Computed values

Calculations on the elementary step CHNH* + * → CH* + NH* on Ru(10-11) with r2SCAN+rVV10//rev-vdW-DF2 (remark: the same calculation in rev-vdW-DF2 missed its lab check) yield a forward barrier Ea,fwd, referenced to the adsorbed reactant of 0.98 eV. With RPBE//r2SCAN+rVV10, we obtain for the reaction O-H* + Si(nPr)Cl3 → O-SiCl3* + C3H8 (first ligand exchange) on amorphous SiO2 with 4.1 OH/nm² (lateral cell area of 1.45 nm²) (remark: not checked against measurements; one patch of a glass that a learned potential made) a precursor-state adsorption energy before reaction (negative = bound) of 0.44 eV, a reaction energy after desorption of the gaseous product, relative to the separated reactants of -0.86 eV, a reaction energy to the adsorbed product state, referenced to the separated reactants, before desorption of -0.65 eV and an E_des of the gaseous product of -0.20 eV. With PBEsol with a finer k-mesh on r2SCAN+rVV10 geometries, we obtain for a polar Pca2_1 Hf0.5Zr0.5O2(001) slab between the (110) faces of two tungsten electrodes shorted together (8 cation planes thick, ordered alloy, bcc W strained to fit the film, abrupt single-domain model, polarization counted from cubic fluorite, with Nb in place of all the outermost cations and 1/2 O added for each outermost cation at its top interface, polarized away from the top interface) (remark: the same calculation in HSE06 missed its lab check) an n-type SBH (polarization away from the interface) of 1.48 eV, an electron SBH at the interface on the head side of the polarization vector of 1.65 eV, an EF − EV at the interface that the polarisation points away from of 2.58 eV and a hole Schottky barrier height with polarization pointing toward the interface of 2.41 eV. With RPBE, we obtain for asymmetric coincidence-site-lattice GB in bcc Mo, Σ = 75, 52.2°, (3 -4 0)/(2 -11 10), with H interstitial (number 107 of 210 candidate sites, most stable first, ranked by a machine-learned force field, solute areal density 0.67 nm⁻²) (remark: not checked against measurements) an energy of segregation from the most favorable bulk Mo site (negative for exothermic segregation) of -0.21 eV. Calculations on gaseous N2O (name: nitrous oxide) with ωB97M-V//ωB97X-D3(BJ) (remark: the ion is at best metastable) yield a weight of N-centered 2p orbitals in the relaxed anion's excess-electron orbital of 65 %, a weight of O-centered 2p orbitals in the relaxed anion's excess-electron orbital of 18 %, a weight of N-centered 2s orbitals in the relaxed anion's excess-electron orbital of 9 %, an excess-electron MO fraction outside the free atoms' occupied AO shells (optimized anion) of 9 % and a r.m.s. radius of the attached electron's orbital in the geometry-optimised anion of 1.5 Å. Calculations on Sc on Si's site in beta-Si3N4 (space group P63/m) (charge -1, no free-carrier scattering, averaged over directions) with PBEsol (partly with r2SCAN force constants) + T-matrix and Boltzmann transport (remark: the same calculation in r2SCAN missed its lab check on dopants that give free carriers; the defect's scattering is probably a little low; this method makes the pure crystal's conductivity far too high; a defect's relative effect may be much too large) yield a defect density required to reduce the lattice thermal conductivity by 10% at 300 K of 4.1e+18 cm⁻³ and a defect density required to reduce the lattice thermal conductivity by 50% at 300 K of 6e+19 cm⁻³. Calculations on the reaction MoCl5 → MoCl4* + Cl* at a full inhibitor layer of 3-hexyne (bound by hexyne → C6H9* + ½ H2; 3.0 per nm²) on pristine Pt(111) (1.67 nm² surface unit cell, gas-phase pressure of 10 Pa) with transition-state theory on r2SCAN+rVV10 (remark: not checked against measurements; a surface atom is drawn up, over an unknown barrier; an unconfirmed saddle; each molecule is taken to wait as the bound ion; the adsorbed precursor is ionized, so this holds only at about one per cell; with estimated vibrations) yield an Arrhenius activation energy of the surface reaction starting from the adsorbed state at 400 °C of 2.43 eV, a log10 of the pre-exponential factor for the reaction from the adsorbed state in s⁻¹ at 400 °C of 11.9, a log10 of the surface reaction rate constant relative to the adsorbed state, k in s⁻¹, T = 400 °C of -6.3 and a log10 of the one-way (forward) rate per site in s⁻¹ at 400 °C, with no reverse reaction of -7.4. Calculations on the gas-phase dissociation GaMe2(OtBu) → GaMe2 + OtBu with ωB97M-V//ωB97X-D3(BJ) (remark: not checked against measurements) yield a BDE at 0 K of 4.11 eV. Calculations on an O atom (bonded to 2 In and 1 Ga; to 2 In and 2 Ga without the defect; 2.07 Å from the defect) at an O vacancy (charge +2; the missing O was bonded to 3 In and 1 Ga; nearest metals In at 2.2 Å, Ga at 2.3 Å, In at 2.3 Å, In at 2.8 Å and Ga at 3.1 Å) in amorphous In-Ga oxide (In:Ga = 3:1) with HSE06 on r2SCAN geometries (remark: such values missed their lab check; a learned potential made the glass) yield a ¹⁷O quadrupolar coupling constant C_Q of 6.45 MHz. With PBE0-D3(BJ) on r2SCAN+rVV10 geometries, we obtain for the reaction Si-CH3 + HF → Si-F + CH4 of one molecule with one Si-CH3 bond in porous low-k organosilicate glass (SiCOH) with two methyl groups per three Si atoms (simulated as Si27C18O45H54) (attack at the Si of one SiO3C1 unit, 1.84 Å bond taken as typical, leaving C attached to 3 H and 1 Si at 110°, 111° and 112° to this bond) (remark: barely checked against measurements; the glass is a bond-switching model; probably about 0.2 eV too low, to judge by coupled cluster on molecules) an E(TS) − E(free molecule) − E(empty glass) of 1.60 eV and an activation energy Ea from the lowest-energy pre-reaction state at the bond of 2.06 eV. With a collision-limit estimate on PBE0-D3(BJ), we obtain for the gas-phase reaction ScBr3 → ScBr2 + Br (remark: not checked against measurements) a log10 of an upper bound on the high-pressure rate constant in s⁻¹ at 200 °C of -29.6, a log10 of an upper bound on the high-pressure rate constant in s⁻¹ at 300 °C of -21.4 and a log10 of an upper bound on the high-pressure rate constant in s⁻¹ at 400 °C of -15.7. With rev-vdW-DF2//r2SCAN+rVV10, we obtain for the removal of one surface atom as H2O(g) on reconstructed fluorinated (010) surface of β-Ga2O3, with F in terminal and bridging sites, following adsorption of 1.5 HF per nm² (A = 1.37 nm² per surface cell) (remark: not checked against measurements; a rebuilt layer, which a real surface needn't reach; an upper bound) a removal energy at the easiest site found, with any ligands taken from the surface of 1.57 eV. With ωB97M-V without VV10//ωB97X-D3(BJ), we obtain for gaseous Ta(NtBu)Cl3 (name: (tert-butylimido)trichlorotantalum) a molecular dipole moment of 2.14 D. Calculations on the gas-phase dissociative ionization e⁻ + SiCl(NMe2)2 → Si(NMe2)2 + Cl⁺ + 2 e⁻ with B2GP-PLYP-D3(BJ)//ωB97X-D3(BJ) (remark: not checked against measurements) yield a thermodynamic threshold energy at 0 K of 15.78 eV. With HSE06-D3(BJ)//r2SCAN+rVV10, we obtain for the reaction O-H* + Hf(MeCp)2Me(OMe) → O-Hf(MeCp)2(OMe)* + CH4 (Hf(MeCp)2Me(OMe) = methoxo(methyl)bis(methylcyclopentadienyl)hafnium) at a full inhibitor layer of trimethoxy(propyl)silane (bound by Si(nPr)(OMe)3 + H* → SiC5H13O2* + CH4O; 2.5 per nm²), less one molecule per cell, on amorphous HfO2 with 6.7 OH per nm² (1.19 nm² cell) (remark: not checked against measurements; one patch of a glass that a learned potential made) a reaction energy to the adsorbed products, relative to the separated reactants of -1.25 eV and an overall energy change of reaction from isolated reactants to isolated products of -1.35 eV. Calculations on Au1 Hf1 (space group P4/nmm, no. 129) (r2SCAN-optimized geometry) with DFT-r2SCAN yield an average Fermi velocity of 6.03 ×10⁵ m/s. Calculations on a single F-for-O substitution in an amorphous oxide with cation composition In:Ga:Zn = 2:1:2 (charge +1, as a fluoride ion, with F bonded to Ga at 1.94 Å, Zn at 2.24 Å, Zn at 2.38 Å, Zn at 2.46 Å) with DFT-r2SCAN (remark: a learned potential made the glass) yield a highest harmonic wavenumber of the defect with the host atoms frozen of 371 cm^-1 and a Bader charge of that F of -0.80 e. With transition-state theory on rev-vdW-DF2//r2SCAN+rVV10, we obtain for the reaction Mo(CO)6 → Mo(CO)5* + CO at a full inhibitor layer of 1,2,4-triazole (bound by triazole + OH* → C2H2N3* + H2O; 2.7 per nm²) on amorphous Al2O3 with 7.2 OH per nm² (1.11 nm² cell, gas at 10 Pa) (remark: not checked against measurements; one patch of a glass that a learned potential made; the slab has a lower form; with estimated vibrations) an Arrhenius activation energy of the surface reaction starting from the adsorbed state at 250 °C of 1.51 eV, a log10 of the surface reaction rate constant relative to the adsorbed state, k in s⁻¹, T = 250 °C of -2.6, a log kb (base 10, backward reaction, s⁻¹) at 250 °C of 8.9 and a log10 of the reaction probability per surface collision at 250 °C of -14.0. With r2SCAN+rVV10, we obtain for P42/nmc tetragonal Hf0.5Zr0.5O2 containing 6.25% titanium on the metal sites (in-plane lattice fixed to the polar phase's (111) plane at -3% biaxial strain, most stable orientation of this phase, one Hf15Zr15Ti2O64 special quasirandom structure) (remark: this method missed its lab check; the tetragonal cell is distorted, and is tetragonal only on average) a relative energy with respect to the ferroelectric Pca2_1 film of -28.2 meV per formula unit. With DFT-HSE06, we obtain for amorphous In–Zn mixed oxide, In:Zn = 1:1 in at.% (remark: a learned potential made the glass; this method's gaps are too narrow, to judge by measurements; larger cells give narrower gaps) a calculated Eg (incl. band tails) of 1.97 eV. With DFT-PBEsol, we obtain for wurtzite AlN with Ca on 2.08% of the cation sites and O on 2.08% of the anion sites (stress-free, one quasi-random Al47CaN47O cell, single domain) (remark: the same calculation in r2SCAN+rVV10 missed its lab check) a piezoelectric tensor component d33 of 6.6 pm/V, a piezoelectric tensor component d31 of -2.7 pm/V, a piezoelectric tensor component d15 of -3.3 pm/V and an effective piezoelectric coefficient d33,f of a clamped film along c of 4.84 pm/V. With transition-state theory on r2SCAN+rVV10 (no better than guessing on published processes), we obtain for the initial uptake of methoxo(methyl)bis(methylcyclopentadienyl)hafnium after the inhibitor acetylacetone (enol) (100 Pa; a layer with a one-molecule gap in each cell wherever it stays) on bare W(110) versus amorphous SiO2 with 4.1 OH per nm² (precursor at 10 Pa) (remark: this method missed its lab check on sticking probabilities; first steps on ideal surfaces, not a film's selectivity; one patch of a glass that a learned potential made; the limits are for a further step that takes 1 s or no time; the reference surface relaxed to a lower form; the slab has a lower form; this approach missed its lab check on selectivity; uptake on W(110) may be too low) a lower bound on the base-10 logarithm of the uptake rate on W(110) relative to SiO2 at 250 °C of -14.0, a lower bound on the base-10 logarithm of the uptake rate on W(110) relative to SiO2 at 350 °C of -14.0, an upper limit of log10 of the uptake rate on W(110) over that on SiO2 at 250 °C of 0.8 and an upper limit of log10 of the uptake rate on W(110) over that on SiO2 at 350 °C of -0.9. With ωB97M-V/SMD//B3LYP-D4, we obtain for the conversion of CH3C(O)OOH and Si(SiH3)3(OSiH3) to CH3COOH and Si(SiH3)2(OSiH3)2 in an aqueous medium (1 M undissociated species in pure water, implicit solvent only) (remark: checked against only a few measurements) a G(products) − G(reactants) at 25 °C of -520.6 kJ mol⁻¹ and an electronic reaction energy of -526.9 kJ mol⁻¹. Calculations on the etch step (*Si)SiI3 + H2O(g) → *SiH + SiI3(OH)(g) (H2O breaking the last Si-Si back bond) on (111)-oriented silicon in which every top surface atom carries one H atom (1.15 nm² slab model) with transition-state theory on r2SCAN+rVV10 (remark: this method missed its lab check on barriers; a lower path may exist) yield a decadic logarithm of the barrier-crossing frequency per vacant site in s⁻¹ from the gas at 1 Torr and 25 °C of -24.5, a decadic logarithm of the barrier-crossing frequency per vacant site in s⁻¹ from the gas at 1 Torr and 250 °C of -13.0, a decadic logarithm of the barrier-crossing frequency per vacant site in s⁻¹ from the gas at 1 Torr and 600 °C of -6.8, a log10 of the elementary-step rate constant in s⁻¹ from the adsorbed state at T = 25 °C of -19.4 and a log10 of the elementary-step rate constant in s⁻¹ from the adsorbed state at T = 250 °C of -6.7. Calculations on a defect pair of nitrogen incorporated on the oxygen sublattice and hydrogen in an interstitial position (N_O–H_i) in hexagonal lanthanum oxide (charge 0, at a 6-fold site of O, C3v symmetry) with RPBE at r2SCAN's lattice yield a H···A distance (A = nearest acceptor faced by the defect H, here O) of 2.549 Å and a length of the defect's N-H bond of 1.029 Å. Calculations on the reaction Rh(Cp)* → Rh* + (Cp)* on Al/Rh-terminated RhAl(110) with rev-vdW-DF2 (remark: this method puts whole depositions too far uphill) yield a surface reaction energy ΔE, each adsorbate in its own cell of 0.84 eV. With DFT-HSE06, we obtain for an interstitial H2 molecule in amorphous In-Ga-Zn oxide (In:Ga:Zn = 1:1:2) (remark: a learned potential made the glass; not checked against measurements) a site-to-site standard deviation of the lowest barrier for splitting H2 into one metal-bonded hydrogen and a hydroxyl group in a single hop (sites beside voids, charge 0) of 0.08 eV and a scatter (one standard deviation) among sites beside voids of the barrier for the easiest single jump of H2 to another position in charge state 0 of 0.43 eV. With r2SCAN-D4//ωB97X-D3(BJ), we obtain for the gas-phase dissociative electron attachment e⁻ + P(tBu)Cl2 → PCl2⁻ + tBu (remark: not checked against measurements) a thermodynamic threshold energy at 0 K of 0.97 eV. With HISS, we obtain for nitrogen vacancy (V_N) in the vicinity of the Si4O5N2/Si(001) interface (distance to interface 2 = 3.7 Å, in a-Si4O5N2, Si coordination number 3) (remark: one site in one model; the defect moves or rebonds away from this site; the same calculation in HSE06 missed its lab check) an effective correlation energy U_eff at charge state 0 of -1.09 eV. Calculations on substitutional Pt at the Al site 2.7 Å below the Al-terminated γ-TiAl(110) surface (indexed on the four-atom unit cell) with BEEF-vdW on rescaled rev-vdW-DF2 geometries (remark: the same calculation in rev-vdW-DF2 missed its lab check on pure metals) yield an energy to replace one aluminum atom with platinum using the elemental solids as reservoirs of -1.13 eV and a ΔE_seg (this site minus the equivalent site at 5.5 Å depth) of -0.08 eV. With RPBE ΔSCF on r2SCAN+rVV10 geometries, we obtain for a Cl atom (bonded to 3 Rh of the surface; one of 2 alike) of reacted InCl3 (split into ClIn (on Rh) and 2 × Cl (on Rh)) on bare Rh(111) (coverage 1.01 per nm²) (remark: its lab check passed, but had no case like this; other products may be lower) a Cl 2p3/2 core-level binding energy (CLBE, Fermi-level reference, aligned to one measured peak) of 198.71 eV. With transition-state theory on rev-vdW-DF2//r2SCAN+rVV10, we obtain for the reaction Ru(EtCp)(dmpd) → Ru(EtCp)* + dmpd* (Ru(EtCp)(dmpd) = (2,4-dimethylpentadienyl)(ethylcyclopentadienyl)ruthenium) at a full inhibitor layer of acetic acid (bound by AcOH → C2H3O2* + ½ H2; 5.6 per nm²) on bare TiN(100) (1.78 nm² cell, gas at 10 Pa) (remark: not checked against measurements; from a constrained structure, not a true saddle; its electronic state is in doubt; with estimated vibrations) a log10 of the surface reaction rate constant relative to the adsorbed state, k in s⁻¹, T = 250 °C of -58.0.